{"formula": "CuAl₂", "sg": "I4/mcm, #140", "case": "suspended (101)-oriented film, 0.75 nm in thickness,, 12 atomic layers, both faces Al-terminated and cut 0.34 Å above the next Cu layer, with 4.3 H atoms/nm² adsorbed in an ordered layer on the top face", "xc": "RPBE on rescaled r2SCAN geometries", "remark": "not checked against measurements", "energy of adsorption per hydrogen atom from 1/2 H₂, negative when bound, neglecting zero-point vibrations [eV]": -0.18}
{"formula": "NiSi", "sg": "Pnma, #62", "case": "suspended (010)-oriented film, 1.84 nm in thickness,, 11 atomic layers, with 3.5 H atoms/nm² adsorbed in an ordered layer on the top face", "xc": "RPBE on rescaled r2SCAN geometries", "remark": "not checked against measurements", "energy of adsorption per hydrogen atom from 1/2 H₂, negative when bound, neglecting zero-point vibrations [eV]": -0.37}
{"formula": "IrAl", "sg": "Pm3̄m, #221", "case": "suspended (110)-oriented film, 1.06 nm in thickness,, 5 atomic layers, with 7.9 H atoms/nm² adsorbed in an ordered layer on the top face", "xc": "PBEsol on rescaled r2SCAN geometries", "remark": "not checked against measurements", "energy of adsorption per hydrogen atom from 1/2 H₂, negative when bound, neglecting zero-point vibrations [eV]": -0.81}
{"formula": "RuAl", "sg": "Pm3̄m, #221", "case": "suspended (110)-oriented film, 2.95 nm in thickness,, 14 atomic layers, with 7.9 H atoms/nm² adsorbed in an ordered layer on the top face", "xc": "PBEsol on rescaled r2SCAN geometries", "remark": "not checked against measurements", "energy of adsorption per hydrogen atom from 1/2 H₂, negative when bound, neglecting zero-point vibrations [eV]": -0.92}
{"formula": "TiSi2", "sg": "Fddd", "case": "free-standing 0.64 nm thick (001) film, with a the shortest axis and c the longest, 3 atomic layers, with 5.1 H atoms/nm² adsorbed in an ordered layer on the top face", "xc": "PBEsol on rescaled r2SCAN geometries", "remark": "not checked against measurements", "energy of adsorption per hydrogen atom from 1/2 H₂, negative when bound, neglecting zero-point vibrations [eV]": -0.13}
{"formula": "Mo", "sg": "Im3̄m, #229", "case": "suspended (110)-oriented film, 1.78 nm in thickness,, 8 atomic layers, with 7.1 H atoms/nm² adsorbed in an ordered layer on the top face", "xc": "PBEsol on rescaled r2SCAN geometries", "remark": "not checked against measurements", "energy of adsorption per hydrogen atom from 1/2 H₂, negative when bound, neglecting zero-point vibrations [eV]": -0.89}
{"formula": "MoSi₂", "sg": "I4/mmm, #139", "case": "suspended (110)-oriented film, 1.81 nm in thickness,, 8 atomic layers, with 5.6 H atoms/nm² adsorbed in an ordered layer on the top face", "xc": "r2SCAN", "remark": "not checked against measurements", "energy of adsorption per hydrogen atom from 1/2 H₂, negative when bound, neglecting zero-point vibrations [eV]": -0.26}
{"formula": "CoSi₂", "sg": "Fm3̄m, #225", "case": "suspended (111)-oriented film, 1.23 nm in thickness,, 12 atomic layers, both faces Si-terminated and cut 0.77 Å above the next Co layer, with 8.2 H atoms/nm² adsorbed in an ordered layer on the top face", "xc": "RPBE on rescaled r2SCAN geometries", "remark": "not checked against measurements", "energy of adsorption per hydrogen atom from 1/2 H₂, negative when bound, neglecting zero-point vibrations [eV]": -0.13}
{"formula": "Ir", "sg": "Fm3̄m, #225", "case": "suspended (111)-oriented film, 1.78 nm in thickness,, 8 atomic layers, with 7.8 H atoms/nm² adsorbed in an ordered layer on the top face", "xc": "PBEsol on rescaled r2SCAN geometries", "remark": "not checked against measurements", "energy of adsorption per hydrogen atom from 1/2 H₂, negative when bound, neglecting zero-point vibrations [eV]": -0.60}
{"formula": "Al", "sg": "Fm3̄m, #225", "case": "suspended (111)-oriented film, 0.69 nm in thickness,, 3 atomic layers, with 7.3 H atoms/nm² adsorbed in an ordered layer on the top face", "xc": "PBEsol on rescaled r2SCAN geometries", "remark": "not checked against measurements", "energy of adsorption per hydrogen atom from 1/2 H₂, negative when bound, neglecting zero-point vibrations [eV]": 0.19}
{"formula": "MoP", "sg": "P6̄m2, #187", "case": "suspended (0001)-oriented film, 1.75 nm in thickness,, 11 atomic layers, both faces Mo-terminated, with 5.5 H atoms/nm² adsorbed in an ordered layer on the top face", "xc": "r2SCAN", "remark": "not checked against measurements", "energy of adsorption per hydrogen atom from 1/2 H₂, negative when bound, neglecting zero-point vibrations [eV]": -0.84}
{"formula": "Cu", "sg": "Fm3̄m, #225", "case": "suspended (110)-oriented film, 0.76 nm in thickness,, 6 atomic layers, with 5.5 H atoms/nm² adsorbed in an ordered layer on the top face", "xc": "PBEsol on rescaled r2SCAN geometries", "remark": "not checked against measurements", "energy of adsorption per hydrogen atom from 1/2 H₂, negative when bound, neglecting zero-point vibrations [eV]": -0.34}
{"formula": "NiAl", "sg": "Pm-3m", "case": "free-standing 1.29 nm thick (100) film, 9 atomic layers, both faces Al-terminated, with 6.1 H atoms/nm² adsorbed in an ordered layer on the top face", "xc": "RPBE on rescaled r2SCAN geometries", "remark": "not checked against measurements", "energy of adsorption per hydrogen atom from 1/2 H₂, negative when bound, neglecting zero-point vibrations [eV]": -0.29}
{"formula": "Rh", "sg": "Fm3̄m, #225", "case": "suspended (111)-oriented film, 0.66 nm in thickness,, 3 atomic layers, with 8 H atoms/nm² adsorbed in an ordered layer on the top face", "xc": "PBEsol on rescaled r2SCAN geometries", "remark": "not checked against measurements", "energy of adsorption per hydrogen atom from 1/2 H₂, negative when bound, neglecting zero-point vibrations [eV]": -0.63}